Computed values

| crystal | symmetry | system | functional | binding energy E<sub>bind</sub> of the lowest momentum-direct exciton [eV] | lowest bright exciton energy [eV] |
|---|---|---|---|---|---|
| C2H5N3O3 | Cc | at 2 GPa | HSE06+BSE | 2.225 | 3.717 |